Compound; Symmetry; System; Method; Remark; Result
InCsBr3; Fm-3m, no. 225; keeping the CsInCl3 lattice; HSE06; doubtful: the result may owe much to the strain of another method's geometry; density of states within about 0.2 eV of the Fermi energy 0.166 states/eV per atom
HfZr2MoN4; P3m1; -; N12; -; density of states within about 0.2 eV of the Fermi energy 0.561 states/eV per atom
VSn; P213; -; HSE06; -; density of states within about 0.2 eV of the Fermi energy 0.432 states/eV per atom
La2C; P4/mmm, no. 123; -; LDA; -; "density of states within about 0.2 eV of the Fermi energy 0.786 states/eV per atom; average band velocity magnitude at E_F 3.970 10⁵ m/s"
Ta2CN; P3m1, no. 156; -; r2SCAN+D3(BJ); -; "density of states within about 0.2 eV of the Fermi energy 0.534 states/eV per atom; average band velocity magnitude at E_F 3.669 10⁵ m/s; Drude ħω_p (rms average over x, y and z) 4.449 eV; intraband plasma frequency ω_p (E ∥ ab) 4.091 eV; c-axis Drude plasma frequency 5.091 eV; mean ρ_0 × λ over crystal directions 11.53 10⁻¹⁶ Ω m²"
Sn2AsS; R-3m, no. 166; -; HISS; -; "density of states within about 0.2 eV of the Fermi energy 0.400 states/eV per atom; average band velocity magnitude at E_F 7.614 10⁵ m/s"
GaZnYMg; F-43m, no. 216; keeping the MgYAuGa lattice; BEEF-vdW; -; "density of states within about 0.2 eV of the Fermi energy 0.240 states/eV per atom; average band velocity magnitude at E_F 5.031 10⁵ m/s"
Sc2C; P-3m1, no. 164; -0.5% equibiaxial strain in (0001); r2SCAN+D3(BJ)-ATM; -; "density of states within about 0.2 eV of the Fermi energy 0.745 states/eV per atom; average band velocity magnitude at E_F 2.213 10⁵ m/s; strain-induced change in total energy 0.735 meV/atom; average in-plane stress (σ_xx + σ_yy)/2 (tensile > 0) -1.317 GPa"
Sc2HfVO; P4/mmm; on the lattice of Sc2HfNbO; AM05; -; "density of states within about 0.2 eV of the Fermi energy 0.949 states/eV per atom; near-E_F spin polarization -20.46 %; highest spin moment of any atom 1.207 Bohr magnetons"
Ta3Ru; Pm-3n; -; PBEsol; -; density of states within about 0.2 eV of the Fermi energy 0.631 states/eV per atom
ZnAu; P-6m2, no. 187; keeping the AuAl lattice; HSE06; -; density of states within about 0.2 eV of the Fermi energy 0.339 states/eV per atom
tetragonal YSi2; -; +1.5% equibiaxial strain in (001); r2SCAN-L; -; "density of states within about 0.2 eV of the Fermi energy 0.449 states/eV per atom; strain-induced change in total energy 2.031 meV/atom; average in-plane stress (σ_xx + σ_yy)/2 (tensile > 0) 0.924 GPa"